DFT results

Within PBEsol on rescaled r2SCAN geometries, Cl migration by the interstitial mechanism in TaB2 (space group P6/mmm) (remark: not checked against measurements; the real crystal is probably full of vacancies, unlike this ideal one; the small cell strains the interstitial, raising its energy; the small cell strains the saddle, raising its energy) is found to have an activation energy for migration in the (001) plane neglecting zero-point energy of 0.86 eV and an activation energy for migration in the (001) plane including r2SCAN zero-point energy of 0.84 eV.